DFT results

diamond cubic Si (Fd-3m), Pt on Si's site next to interstitial F, net spin 0 μB at charge +1 and 1 μB at charge 0, in a metastable form at charge 0
functional: DFT-HSE06
remark: it has rearranged away from the named sites; such values missed their lab check
reorganisation energy λ for q = +1, starting at the q = 0 equilibrium geometry: 0.09 eV
Huang-Rhys parameter for charge state +1, from the relaxed geometry of charge state 0: 5.7
accepting-mode phonon energy ħΩ for charge state +1, along the +1/0 configuration coordinate: 15 meV
reorganisation energy λ for q = 0, starting at the q = +1 equilibrium geometry: 0.08 eV
Huang-Rhys parameter for charge state 0, from the relaxed geometry of charge state +1: 5.4
accepting-mode phonon energy ħΩ for charge state 0, along the +1/0 configuration coordinate: 14 meV

monoclinic HfO2, hafnium–oxygen divacancy, on the O site with 3 Hf neighbours at a mean 2.08 Å, net spin 0 μB at charge -2 and 1 μB at charge -3, in a metastable form at charge -2
functional: DFT-r2SCAN
remark: such values missed their lab check
reorganisation energy λ for q = -2, starting at the q = -3 equilibrium geometry: 1.15 eV
Huang-Rhys parameter for charge state -2, from the relaxed geometry of charge state -3: 38
accepting-mode phonon energy ħΩ for charge state -2, along the -2/-3 configuration coordinate: 25 meV
reorganisation energy λ for q = -3, starting at the q = -2 equilibrium geometry: 1.03 eV
Huang-Rhys parameter for charge state -3, from the relaxed geometry of charge state -2: 35
accepting-mode phonon energy ħΩ for charge state -3, along the -2/-3 configuration coordinate: 24 meV

4H-SiC (P63mc), Si on C's site next to interstitial O, on the quasi-cubic site of C, net spin 1 μB at charge +1 and 0 μB at charge 0
functional: DFT-HSE06
remark: one charge is never the lowest (negative U); such values missed their lab check
reorganisation energy λ for q = +1, starting at the q = 0 equilibrium geometry: 0.67 eV
Huang-Rhys parameter for charge state +1, from the relaxed geometry of charge state 0: 19
accepting-mode phonon energy ħΩ for charge state +1, along the +1/0 configuration coordinate: 32 meV
reorganisation energy λ for q = 0, starting at the q = +1 equilibrium geometry: 0.88 eV
Huang-Rhys parameter for charge state 0, from the relaxed geometry of charge state +1: 20
accepting-mode phonon energy ħΩ for charge state 0, along the +1/0 configuration coordinate: 41 meV

alpha-quartz SiO2 (P3_221, #154), B on the Si site adjacent to Ge on the Si site, net spin 2 μB at charge +1 and 1 μB at charge 0, in a metastable form at charge 0
functional: HISS
remark: from an extrapolated curve; such values missed their lab check
reorganisation energy λ for q = +1, starting at the q = 0 equilibrium geometry: 1.45 eV

monoclinic Ga2O3, K on the Ga site, on the Ga site with 6 O neighbours at a mean 2.00 Å, net spin 1 μB at charge -1 and 0 μB at charge -2
functional: DD-r2SCAN
remark: one charge is never the lowest (negative U); such values missed their lab check
reorganisation energy λ for q = -1, starting at the q = -2 equilibrium geometry: 1.24 eV
Huang-Rhys parameter for charge state -1, from the relaxed geometry of charge state -2: 32
accepting-mode phonon energy ħΩ for charge state -1, along the -1/-2 configuration coordinate: 33 meV
reorganisation energy λ for q = -2, starting at the q = -1 equilibrium geometry: 1.37 eV
Huang-Rhys parameter for charge state -2, from the relaxed geometry of charge state -1: 30
accepting-mode phonon energy ħΩ for charge state -2, along the -1/-2 configuration coordinate: 40 meV

zinc-blende GaAs, Be on the Ga site adjacent to a Ga vacancy defect, net spin 3 μB at charge -1 and 2 μB at charge -2, in a metastable form at charge -1
functional: HISS
remark: the spin is unsure; the pair isn't bound at some charges; such values missed their lab check
reorganisation energy λ for q = -1, starting at the q = -2 equilibrium geometry: 0.20 eV
Huang-Rhys parameter for charge state -1, from the relaxed geometry of charge state -2: 21
accepting-mode phonon energy ħΩ for charge state -1, along the -1/-2 configuration coordinate: 9 meV
reorganisation energy λ for q = -2, starting at the q = -1 equilibrium geometry: 0.28 eV
Huang-Rhys parameter for charge state -2, from the relaxed geometry of charge state -1: 20
accepting-mode phonon energy ħΩ for charge state -2, along the -1/-2 configuration coordinate: 13 meV

sapphire (Al2O3), Li on the Al site, net spin 2 μB at charge +2 and 1 μB at charge +1
functional: DD-r2SCAN
remark: such values missed their lab check
reorganisation energy λ for q = +2, starting at the q = +1 equilibrium geometry: 1.49 eV
Huang-Rhys parameter for charge state +2, from the relaxed geometry of charge state +1: 22
accepting-mode phonon energy ħΩ for charge state +2, along the +2/+1 configuration coordinate: 60 meV
reorganisation energy λ for q = +1, starting at the q = +2 equilibrium geometry: 1.73 eV
Huang-Rhys parameter for charge state +1, from the relaxed geometry of charge state +2: 24
accepting-mode phonon energy ħΩ for charge state +1, along the +2/+1 configuration coordinate: 67 meV

zinc-blende GaP (F-43m), Ni on Ga's site, net spin 3 μB at charge 0 and 2 μB at charge -1
functional: DD-r2SCAN
remark: such values missed their lab check
reorganisation energy λ for q = 0, starting at the q = -1 equilibrium geometry: 0.16 eV
Huang-Rhys parameter for charge state 0, from the relaxed geometry of charge state -1: 7.8
accepting-mode phonon energy ħΩ for charge state 0, along the 0/-1 configuration coordinate: 19 meV
reorganisation energy λ for q = -1, starting at the q = 0 equilibrium geometry: 0.17 eV
Huang-Rhys parameter for charge state -1, from the relaxed geometry of charge state 0: 8.1
accepting-mode phonon energy ħΩ for charge state -1, along the 0/-1 configuration coordinate: 20 meV

wurtzite GaN (P63mc), Li on Ga's site next to interstitial F, net spin 1 μB at charge 0 and 0 μB at charge -1
functional: HISS
remark: the same atoms are lower as another defect; such values missed their lab check
reorganisation energy λ for q = 0, starting at the q = -1 equilibrium geometry: 0.86 eV
Huang-Rhys parameter for charge state 0, from the relaxed geometry of charge state -1: 22
accepting-mode phonon energy ħΩ for charge state 0, along the 0/-1 configuration coordinate: 35 meV
reorganisation energy λ for q = -1, starting at the q = 0 equilibrium geometry: 0.91 eV
Huang-Rhys parameter for charge state -1, from the relaxed geometry of charge state 0: 21
accepting-mode phonon energy ħΩ for charge state -1, along the 0/-1 configuration coordinate: 39 meV

MgO (Fm-3m, #225), Zn on the Mg site, net spin 1 μB at charge +1 and 0 μB at charge 0
functional: HISS
remark: from an extrapolated curve; such values missed their lab check
reorganisation energy λ for q = +1, starting at the q = 0 equilibrium geometry: 0.88 eV
Huang-Rhys parameter for charge state +1, from the relaxed geometry of charge state 0: 13

wurtzite ZnO (P6_3mc, #186), Se on the O site, net spin 0 μB at charge +2 and 1 μB at charge +1
functional: DFT-HSE06
remark: from an extrapolated curve; such values missed their lab check
reorganisation energy λ for q = +2, starting at the q = +1 equilibrium geometry: 1.27 eV
reorganisation energy λ for q = +1, starting at the q = +2 equilibrium geometry: 2.40 eV

wurtzite AlN, O on the N site, net spin 1 μB at charge 0 and 0 μB at charge -1
functional: DFT-HSE06
remark: one charge is never the lowest (negative U); such values missed their lab check
reorganisation energy λ for q = 0, starting at the q = -1 equilibrium geometry: 1.50 eV
reorganisation energy λ for q = -1, starting at the q = 0 equilibrium geometry: 1.30 eV

m-ZrO2, N on the O site, on the O site with 3 Zr neighbours at a mean 2.09 Å, net spin 1 μB at charge 0 and 0 μB at charge -1, in a metastable form at charge -1
functional: DFT-r2SCAN
remark: one charge is never the lowest (negative U); such values missed their lab check
reorganisation energy λ for q = 0, starting at the q = -1 equilibrium geometry: 1.00 eV
Huang-Rhys parameter for charge state 0, from the relaxed geometry of charge state -1: 22
accepting-mode phonon energy ħΩ for charge state 0, along the 0/-1 configuration coordinate: 38 meV
reorganisation energy λ for q = -1, starting at the q = 0 equilibrium geometry: 1.06 eV
Huang-Rhys parameter for charge state -1, from the relaxed geometry of charge state 0: 23
accepting-mode phonon energy ħΩ for charge state -1, along the 0/-1 configuration coordinate: 40 meV

rutile SnO2, S on the O site, net spin 0 μB at charge +6 and 1 μB at charge +5, in a metastable form at charge +5
functional: DFT-r2SCAN
remark: it has rearranged away from the named sites; one charge is never the lowest (negative U); the same atoms are lower as another defect; an unsure charge correction; such values missed their lab check
reorganisation energy λ for q = +6, starting at the q = +5 equilibrium geometry: 2.24 eV
Huang-Rhys parameter for charge state +6, from the relaxed geometry of charge state +5: 40
accepting-mode phonon energy ħΩ for charge state +6, along the +6/+5 configuration coordinate: 54 meV
accepting-mode phonon energy ħΩ for charge state +5, along the +6/+5 configuration coordinate: 23 meV

tetragonal SrTiO3, Rh on the Ti site, net spin 2 μB at charge +1 and 1 μB at charge 0
functional: DFT-HSE06
remark: depends on the cell's size; may include a distortion of the host itself; such values missed their lab check
reorganisation energy λ for q = +1, starting at the q = 0 equilibrium geometry: 0.84 eV
Huang-Rhys parameter for charge state +1, from the relaxed geometry of charge state 0: 17
accepting-mode phonon energy ħΩ for charge state +1, along the +1/0 configuration coordinate: 39 meV
reorganisation energy λ for q = 0, starting at the q = +1 equilibrium geometry: 0.89 eV
Huang-Rhys parameter for charge state 0, from the relaxed geometry of charge state +1: 18
accepting-mode phonon energy ħΩ for charge state 0, along the +1/0 configuration coordinate: 40 meV

bixbyite In2O3, Na on the In site, on the In site with 6 O neighbours at a mean 2.18 Å, net spin 1 μB at charge -1 and 0 μB at charge -2
functional: DFT-HSE06
remark: one charge is never the lowest (negative U); from an extrapolated curve; such values missed their lab check
reorganisation energy λ for q = -1, starting at the q = -2 equilibrium geometry: 0.84 eV
Huang-Rhys parameter for charge state -1, from the relaxed geometry of charge state -2: 28